With vdW-DF-C09, we obtain for Mo_Ag in AgC2N3 (Pnma) (site fraction 1/8) (remark: doubtful: differences from other cells or methods may come from unequal k-meshes, smearings or other settings) a largest on-site spin moment of 3.594 μB.